We ran r²SCAN on CaSiTeO6 (P-6c2) and found that its computed bandgap energy is 4.20 eV.

We ran HSE06+D3(BJ) on CdI2-type nickel dioxide (+0.75% [1-100] uniaxial strain) and found that its computed bandgap energy is 2.29 eV.

When BaYCuSe3 (Cmcm, orthorhombic) is calculated with DD-r2SCANH+SOC, the computed bandgap energy is 2.04 eV.

We ran r2SCAN-L on BaCaAgAu2 (I-4m2, tetragonal) and found that its computed bandgap energy is 0.00 eV.